Ca₃Al₂Si₂ [Immm, orthorhombic], r2SCAN structure, axes a < b < c by LAK + Boltzmann transport with a constant mean free path (remark: the same calculation in r2SCAN missed its lab check; a component's sign depends on the scattering that is assumed; so anisotropic that a polycrystal's value can lie far from the mean) -> low-field Hall coefficient R_0 for H ∥ a at T = 295 K 2.79 ×10⁻¹⁰ m³/C, initial slope dρ_H/dB of the ordinary Hall resistivity for B ∥ b at 295 K (negative if electron-like) 0.096 ×10⁻¹⁰ m³/C, ordinary Hall resistivity per unit field ρ_H/B at 295 K for weak B along c (negative for electron-like conduction) 4.20 ×10⁻¹⁰ m³/C, ordinary ⟨R_H⟩ (295 K, B → 0, orientation average) 2.36 ×10⁻¹⁰ m³/C